| formula | space group | case | functional | result |
|---|---|---|---|---|
| YScInN$_{3}$ | P3m1, No. 156 | - | SevenNet-0+D3(BJ) (machine-learned potential) | cell volume per atom 12.7 Å³/atom |
| AgNi2Sn | Pmm2 | - | PBE | cell volume per atom 15.3 Å³/atom |
| LiSbO$_{2}$ | P4mm, No. 99 | under uniaxial strain of +1.6% in the [110] direction | rev-vdW-DF2 | min. optical phonon freq. at Γ (imag. as negative) 237.5 cm⁻¹ |
| Hg6SeSTe4 | #21 | - | Stillinger-Weber (force field) | cell volume per atom 31.2 Å³/atom |